Within HISS, the (110) surface of Mg3TiNi4 [P4/mmm] (4.2 Å film) is found to have a computed band-gap energy of 0.00 eV.

A neutral H interstitial in ZnTe [P-3m1] (36-atom cell) was studied in r2SCAN+D4, where its computed maximum bandgap in the neighbourhood of the Fermi energy equals 1.264 eV and its computed energy of the lowest unoccupied state relative to the highest occupied state equals 0.000 eV. Measurements on undoped ZnTe (cubic, F-43m) find a band gap of 2.26 eV (300 K).

Co_Ta (site 2 of 2) in 6R-tantalum diselenide (1 in 8) was studied in DFT-HSE06 (remark: doubtful: it includes the strain energy of another functional's geometry), where its energy of substitution equals 2.46 eV.

Ag_Cd in CdSnAsSb [Cc] (1 in 8) was studied in r2SCAN+D3(BJ)-ATM, where its energy of substitution equals 1.00 eV.

InAl₂B₂As₅ [Cm] was studied in DFT-HSE06, where its computed band-gap energy equals 0.81 eV.

Within DFT (LDA), Ge_O in nickel oxide [R3̄m] (1 in 32) is found to have a net magnetic moment of the simulation cell (spin only) of 0.000 μ_B and a maximum atom-resolved spin moment of 1.243 μ_B.

Within DFT-HSE06, a (100)-oriented Sc₂InN₃ surface [P4/nmm] (9.6 Å film) is found to have an E_vac − E_CBM of 3.19 eV.

Within MS2, strontium nitride hydride [Fd3̄m] is found to have a V/N of 19.7 A^3/atom.

Sr₂ScTiO₆ [Fm3̄m] was studied in MACE-MPA-0 (machine-learned potential), where its VRH Poisson's ratio equals 0.302, its longitudinal sound velocity vl (polycrystalline) equals 7.166 km s⁻¹, its polycrystalline transverse sound velocity equals 3.813 km s⁻¹ and its ΘD (elastic) equals 537.4 K.

Within DFT-HSE06, Zr substituting for Hf in Hf4Mn [I4/m] (1 in 20) is found to have an energy of substitution of 0.03 eV.

a (010)-oriented Hf₂NbVN₄ surface [Cm] (6.2 Å film) was studied in r2SCAN+rVV10, where its D(E) averaged from about 0.2 eV below to about 0.2 eV above EF equals 0.385 states/eV per atom.

Zr3HfTi2GeSi2 [Amm2] was studied in MS-B86bl (remark: doubtful: it includes the strain energy of another functional's geometry), where its formation energy referenced to the P6̄2m phases of Zr₃Ti₃GeSi₂ and Zr₃Hf₃GeSi₂ equals 5.457 meV/atom.

Within rev-vdW-DF2, Va_S× (next to 1 Hg and 3 Zn) in CdHg₂Zn₃S₆ [P3m1] (48-atom cell, from the pure elements) (remark: doubtful: it includes the strain energy of another functional's geometry) is found to have a formation enthalpy of 1.86 eV.

Within DFT-PBEsol, a (100)-oriented Rh₄Ni₅ surface [I4/mmm] (11.6 Å film) is found to have a total magnetic moment per atom of 0.59 μ_B/atom.

Within DFT-r2SCAN, a (100)-oriented Al₄PAs₂Sb surface [I4̄2m] (11.5 Å film) is found to have an E_vac − E_CBM of 4.60 eV.

Ti₂TaNbC₄ [R3̄m] was studied in DFT (LDA), where its D(E) averaged from about 0.4 eV below to about 0.4 eV above EF equals 0.308 states/eV per atom.

Ba₂BiNbO₆ [C2/m] was studied in DFT-PBEsol, where its VRH shear modulus G equals 43.66 GPa, its E_Hill equals 118.0 GPa, its VRH Poisson's ratio equals 0.351, its longitudinal sound velocity vl (polycrystalline) equals 5.141 km s⁻¹ and its polycrystalline transverse sound velocity equals 2.461 km s⁻¹.

a (112̄0)-oriented Mg₂CoSn surface [P6₃/mmc] (8.8 Å film) was studied in DFT-HSE06, where its D(E) averaged from about 0.2 eV below to about 0.2 eV above EF equals 0.476 states/eV per atom.

Ti4MoC4 [I4/m] was studied in r2SCAN+SOC (remark: doubtful: it includes the strain energy of another functional's geometry), where its formation energy from the elements equals -0.86 eV/atom.

Within DFT-HSE06, Pb₈Se₅STe₂ [F222] is found to have a formation energy from the elements of -0.55 eV/atom.

Within r2SCAN+D3(BJ)-ATM, Cl_O (site 1 of 2) in Ca₂VO₃ [Immm] (1 in 24) is found to have a computed maximum bandgap in the neighbourhood of the Fermi energy of 0.846 eV and a computed energy of the lowest unoccupied state relative to the highest occupied state of 0.846 eV.

Within DFT-HSE06, Ru substituting for Co in BaCoGa6 [P4/mmm] (1 in 4) is found to have a D(E) averaged from about 0.4 eV below to about 0.4 eV above EF of 0.349 states/eV per atom.

Within PBEsol+D3(BJ), Cl_F in SrCuF₄ [I4/mcm] (1 in 16) (remark: doubtful) is found to have a net magnetic moment of the simulation cell (spin only) of 2 μ_B and a maximum atom-resolved spin moment of 0.701 μ_B.

InTaO₃ [C2/m] was studied in DFT-PBEsol (remark: doubtful), where its hole eff. mass (directional harmonic avg.) equals 1.652 m_e.